According to learned potential, on a structure that it relaxed and DFT didn't, a (001) slab of Ir4ZnB3 (space group Amm2) has a MLIP adsorption energy of C (MLIP-relaxed structure, no DFT relaxation) of 4.06 eV, an adsorption energy of CH3 predicted by a machine-learned interatomic potential on its own optimized structure, with no DFT optimization of 0.75 eV and a MLIP adsorption energy of C relative to that of CH3 (MLIP-relaxed structure, no DFT relaxation) of 3.32 eV.

According to learned potential, on a structure that it relaxed and DFT didn't, the (103) surface of SmNi2P2 (space group I4/mmm) has a MLIP adsorption energy of C (MLIP-relaxed structure, no DFT relaxation) of 3.47 eV, an adsorption energy of CH3 predicted by a machine-learned interatomic potential on its own optimized structure, with no DFT optimization of 0.75 eV and a MLIP adsorption energy of C relative to that of CH3 (MLIP-relaxed structure, no DFT relaxation) of 2.73 eV.